First-principles data

(101) surface of α-cristobalite SiO2 with 4.9 Q³ silanols/nm², band of the symmetric C-H stretch of CH3 bonded to O (3 modes per cell) at the reacting site after the step O-H* + Si(nPr)(OMe)3 → O-Si(OMe)3* + C3H8, 1.6 nm² cell by rev-vdW-DF2 (remark: not checked against measurements; the product may have lower forms) -> IR intensity per cell with the field normal to the surface 34 km/mol